Computed values

bare (110) face of tungsten, reaction SiH3(NiPr2) → SiH2(NiPr2)* + H* (SiH3(NiPr2) = (diisopropylamino)silane) at a full inhibitor layer of aniline (bound by aniline → C6H6N* + ½ H2; 2.0 per nm²), cell footprint 1.48 nm² by r²SCAN+rVV10 (remark: not checked against measurements) -> transition-state level, with the zero of energy at the separated reactants -3.68 eV, activation barrier relative to the adsorbed state 0.02 eV, ΔEr for forming the adsorbed products from the non-interacting reactants -4.05 eV
amorphous SiO2 surface with an OH density of 4.1 nm⁻², reaction O-H* + HfCl4 → O-HfCl3* + HCl at a full inhibitor layer of 1,3-dimethylimidazol-2-ylidene (bound by IMe + H* → C5H9N2*; 0.7 per nm²), cell footprint 1.45 nm² by HSE06-D3(BJ)//r²SCAN+rVV10 (remark: not checked against measurements; one patch of a glass that a learned potential made; the slab has a lower form) -> transition-state level, with the zero of energy at the separated reactants -1.54 eV, activation barrier relative to the adsorbed state 0.87 eV, shift of the transition-state energy by the inhibitor, inhibited less uninhibited surface, each at its best site -0.81 eV, ΔEr for forming the adsorbed products from the non-interacting reactants -1.98 eV, reaction energy from the separated reactants to the separated products -1.56 eV
bare Ru(0001), reaction [C4H7O]* + Hf(NMe2)4 → NMe2* + [C4H7O]Hf(NMe2)3* (Hf(NMe2)4 = tetrakis(dimethylamido)hafnium) at a full inhibitor layer of butanal (bound by butanal → C4H7O* + ½ H2; 3.8 per nm²), 1.57 nm² cell by rev-vdW-DF2//r²SCAN+rVV10 (remark: not checked against measurements; from a constrained structure, not a true saddle) -> transition-state level, with the zero of energy at the separated reactants 0.93 eV, activation barrier relative to the adsorbed state 1.56 eV
amorphous Si3N4 surface with 4.3 NH2 nm⁻² and 4.3 NH nm⁻², reaction N-H* + Ru(EtCp)2 → N-Ru(EtCp)* + EtCpH (Ru(EtCp)2 = bis(ethylcyclopentadienyl)ruthenium) at a full inhibitor layer of trichloro(propyl)silane (bound by Si(nPr)Cl3 + H* → SiC3H7Cl2* + HCl; 2.6 per nm²), cell footprint 1.16 nm² by optB88-vdW//r²SCAN+rVV10 (remark: not checked against measurements; a higher saddle may lie on the way; its edge-sharing tetrahedra may be unusually reactive; one patch of a glass that a learned potential made; the slab has a lower form) -> transition-state level, with the zero of energy at the separated reactants 2.89 eV, activation barrier relative to the adsorbed state 4.07 eV, shift of the transition-state energy by the inhibitor, inhibited less uninhibited surface, each at its best site 1.59 eV
amorphous Al2O3 surface with an OH density of 7.2 nm⁻², reaction MoOCl4 → MoOCl3* + Cl*, cell footprint 1.11 nm² by r²SCAN+rVV10 (remark: this method missed its lab check on barriers; one patch of a glass that a learned potential made; the saddle may be that of another motion; the slab has a lower form) -> transition-state level, with the zero of energy at the separated reactants -0.30 eV
TiN(111), with a full layer of O in the places of the next N, and H on one O in three, reaction O-H* + HfCl4 → O-HfCl3* + HCl at a full inhibitor layer of trimethoxy(propyl)silane (bound by Si(nPr)(OMe)3 + H* → SiC5H13O2* + CH4O; 1.8 per nm²), less one molecule per cell,, 1.62 nm² cell by r²SCAN+rVV10 (remark: not checked against measurements) -> transition-state level, with the zero of energy at the separated reactants -0.93 eV, activation barrier relative to the adsorbed state 0.64 eV, shift of the transition-state energy by the inhibitor, inhibited less uninhibited surface, each at its best site 0.16 eV, ΔEr for forming the adsorbed products from the non-interacting reactants -1.76 eV, reaction energy from the separated reactants to the separated products -1.37 eV
hydroxylated ZrO2(-111) in the monoclinic phase, with 4.5 bridging OH/nm², reaction O-H* + HfCpCl3 → O-Hf(C5H5)Cl2* + HCl (HfCpCl3 = trichloro(cyclopentadienyl)hafnium), cell footprint 1.33 nm² by r²SCAN+rVV10 (remark: this method missed its lab check on barriers; a higher saddle may lie on the way; an unconfirmed saddle) -> transition-state level, with the zero of energy at the separated reactants -1.39 eV
bare (111) face of copper, reaction Hf(NMe2)4 → Hf(NMe2)3* + NMe2* (Hf(NMe2)4 = tetrakis(dimethylamido)hafnium) at a full inhibitor layer of butylamine (bound by BuNH2 → C4H10N* + ½ H2; 6.1 per nm²), less one molecule per cell,, cell footprint 1.48 nm² by r²SCAN+rVV10 (remark: not checked against measurements; a surface atom is drawn up, over an unknown barrier; from a constrained structure, not a true saddle; the inhibitors move aside, over an unknown barrier) -> transition-state level, with the zero of energy at the separated reactants 3.34 eV, activation barrier relative to the adsorbed state 3.98 eV
amorphous HfO2 surface with an OH density of 6.7 nm⁻², reaction [C6H6N]* + Hf(MeCp)2Me(OMe) → Me* + [C6H6N]Hf(MeCp)2(OMe) (Hf(MeCp)2Me(OMe) = methoxo(methyl)bis(methylcyclopentadienyl)hafnium) at a full inhibitor layer of aniline (bound by aniline + OH* → C6H6N* + H2O; 4.2 per nm²), less one molecule per cell,, cell footprint 1.19 nm² by HSE06-D3(BJ)//r²SCAN+rVV10 (remark: not checked against measurements; one patch of a glass that a learned potential made) -> transition-state level, with the zero of energy at the separated reactants 1.44 eV, activation barrier relative to the adsorbed state 2.43 eV, ΔEr for forming the adsorbed products from the non-interacting reactants -0.46 eV, reaction energy from the separated reactants to the separated products 0.73 eV
bare (110) face of molybdenum, reaction Mo(CO)6 → Mo(CO)5* + CO* at a full inhibitor layer of butylphosphonic acid (bound by BuPO3H2 → PC4H10O3* + ½ H2; 5.9 per nm²), less one molecule per cell,, cell footprint 1.54 nm² by r²SCAN+rVV10 (remark: not checked against measurements; from a constrained structure, not a true saddle; the reference layer relaxed to a lower form) -> transition-state level, with the zero of energy at the separated reactants 6.61 eV, activation barrier relative to the adsorbed state 7.05 eV, shift of the transition-state energy by the inhibitor, inhibited less uninhibited surface, each at its best site 11.92 eV